Calculated properties

SevenNet-l3i5 (machine-learned potential) predicts that Co3Pt2Ni3 (P-4m2) has a shear modulus (Hill average) of 100.9 GPa, a Young's modulus (Hill average) of 263.5 GPa, an elastic constant C11 of 312.2 GPa, an elastic constant C12 of 192.9 GPa, an elastic constant C13 of 179.3 GPa and an elastic constant C33 of 308.7 GPa.

GGA-PBE gives In2GaAlP4 (P-42m) a shear modulus (Hill average) of 38.71 GPa, a Young's modulus (Hill average) of 97.82 GPa, an elastic constant C11 of 104.1 GPa, an elastic constant C12 of 51.25 GPa and an elastic constant C13 of 51.36 GPa.

rigid-ion Morse (force field) gives CoZnO2 (P3m1) (remark: not the ground state) a shear modulus (Hill average) of 36.15 GPa, a Young's modulus (Hill average) of 99.45 GPa, an elastic constant C11 of 190.8 GPa, an elastic constant C12 of 123.3 GPa, an elastic constant C13 of 107.5 GPa and an elastic constant C33 of 154.3 GPa.

PET-OMat-S (machine-learned potential) gives Zr4ZnAlC2 (P-6m2) a shear modulus (Hill average) of 64.49 GPa, a Young's modulus (Hill average) of 161.3 GPa, an elastic constant C11 of 226.0 GPa, an elastic constant C12 of 70.27 GPa, an elastic constant C13 of 54.14 GPa and an elastic constant C33 of 171.7 GPa.

PET-OMat-S (machine-learned potential) gives Mo6C5 (C2/m) a shear modulus (Hill average) of 120.8 GPa, a Young's modulus (Hill average) of 290.8 GPa, a Poisson's ratio (Hill average) of 0.203, a longitudinal speed of sound in a polycrystal of 6.202 km/s, a transverse speed of sound in a polycrystal of 3.784 km/s and an elastic Debye temperature of 553.2 K.

PBE+D3(BJ) predicts that HfSTe (P63mc) has a shear modulus (Hill average) of 15.26 GPa, a Young's modulus (Hill average) of 39.98 GPa, an elastic constant C11 of 84.84 GPa, an elastic constant C12 of 42.54 GPa, an elastic constant C13 of 14.02 GPa and an elastic constant C33 of 40.06 GPa.

Measurements on LiF (Fm-3m) find a shear modulus of 51.5 GPa (isotropic-solid value) and a Young's modulus of 113 GPa (polycrystal, 298 K). GGA-PBE predicts that wurtzite LiF has a shear modulus (Hill average) of 22.01 GPa, a Young's modulus (Hill average) of 57.92 GPa, an elastic constant C11 of 83.74 GPa, an elastic constant C12 of 41.66 GPa and an elastic constant C13 of 37.55 GPa.

MACE-MPA-0 (machine-learned potential) predicts that La3Ge2N3O4 (Immm) has a shear modulus (Hill average) of 78.68 GPa, a Young's modulus (Hill average) of 202.1 GPa, a Poisson's ratio (Hill average) of 0.284, a longitudinal speed of sound in a polycrystal of 6.075 km/s, a transverse speed of sound in a polycrystal of 3.334 km/s and an elastic Debye temperature of 469.9 K.